DFT results

DFT (r2SCAN) gives Al3Ir2NiHf2Sc [Amm2, orthorhombic] a resistivity times mean free path along worst axis of 36.7 ×10⁻¹⁶ Ω m². DFT (r2SCAN) gives intermetallic Mg2PdAl [P6_3/mmc, hexagonal] a resistivity times mean free path along worst axis of 26.2 ×10⁻¹⁶ Ω m². DFT (r2SCAN) predicts that intermetallic Ca2Rh2Ga3 [C2/m, monoclinic] has a resistivity times mean free path along worst axis of 32.7 ×10⁻¹⁶ Ω m². DFT (r2SCAN) predicts that CaRhGeSi2 [I4mm] has a resistivity times mean free path along worst axis of 17.0 ×10⁻¹⁶ Ω m². DFT (r2SCAN) gives Ca2Ni2In [C2/c] a resistivity times mean free path along worst axis of 30.8 ×10⁻¹⁶ Ω m². DFT (r2SCAN) gives titanium manganese gallium carbide (TiMn2GaC2) [P6_3/mmc, hexagonal] a resistivity times mean free path along worst axis of 55.3 ×10⁻¹⁶ Ω m². DFT (r2SCAN) predicts that NiRh2InC [P4/mmm] has a resistivity times mean free path along worst axis of 14.9 ×10⁻¹⁶ Ω m². r2SCAN+rVV10 gives Ag5TeSe2 [I4/mmm, tetragonal] a resistivity times mean free path along worst axis of 24.6 ×10⁻¹⁶ Ω m². r2SCAN+rVV10 gives ordered La2BiTe0.5Se0.5 [P2/m, monoclinic] a resistivity times mean free path along worst axis of 30.0 ×10⁻¹⁶ Ω m². DFT (r2SCAN) gives ordered TiNiIrGa0.5Al0.5 [P-4m2, tetragonal] a resistivity times mean free path along worst axis of 43.4 ×10⁻¹⁶ Ω m². DFT (r2SCAN) gives Fe6Rh5Ir [Immm] a resistivity times mean free path along worst axis of 11.6 ×10⁻¹⁶ Ω m² and a spin polarisation of current of 49 %. DFT (r2SCAN) gives intermetallic CaCu3Al5 [Cmcm, orthorhombic] a resistivity times mean free path along worst axis of 23.7 ×10⁻¹⁶ Ω m². DFT (r2SCAN) gives Rh5Ga4Ge [P4/mmm] a resistivity times mean free path along worst axis of 17.4 ×10⁻¹⁶ Ω m². DFT (r2SCAN) gives ordered ZrAs0.25P0.75 [R-3m, rhombohedral] a resistivity times mean free path along worst axis of 27.9 ×10⁻¹⁶ Ω m². DFT (r2SCAN) predicts that yttrium palladium arsenide (Y2Pd6As3) [P-62m, hexagonal] has a resistivity times mean free path along worst axis of 27.8 ×10⁻¹⁶ Ω m². DFT (r2SCAN) gives intermetallic NbV2Co9 [P4/mmm, tetragonal] a resistivity times mean free path along worst axis of 30.0 ×10⁻¹⁶ Ω m² and a spin polarisation of current of -38 %. r2SCAN+rVV10 gives gold tin arsenide (AuSn4As2) [P-1, triclinic] a resistivity times mean free path along worst axis of 20.3 ×10⁻¹⁶ Ω m². DFT (r2SCAN) gives Y3CoAl3Sn2 [P-62m] a resistivity times mean free path along worst axis of 30.6 ×10⁻¹⁶ Ω m². DFT (r2SCAN) gives platinum scandium oxide (Pt2ScO6) [P-31m, trigonal] a resistivity times mean free path along worst axis of 42.9 ×10⁻¹⁶ Ω m² and a spin polarisation of current of -100 %. DFT (r2SCAN) gives Y3Pt7Au2 [R-3m] a resistivity times mean free path along worst axis of 21.2 ×10⁻¹⁶ Ω m². DFT (r2SCAN) predicts that intermetallic Ba3Au8Sn3 [C2/m, monoclinic] has a resistivity times mean free path along worst axis of 29.1 ×10⁻¹⁶ Ω m². DFT (r2SCAN) gives intermetallic YCoGa [C2/m, monoclinic] a resistivity times mean free path along worst axis of 41.6 ×10⁻¹⁶ Ω m². DFT (r2SCAN) predicts that Pd2Pt3Sb2 [C2/m] has a resistivity times mean free path along worst axis of 22.9 ×10⁻¹⁶ Ω m². DFT (r2SCAN) predicts that intermetallic Sr3NiAg [C2/m, monoclinic] has a resistivity times mean free path along worst axis of 41.2 ×10⁻¹⁶ Ω m² and a spin polarisation of current of 6 %.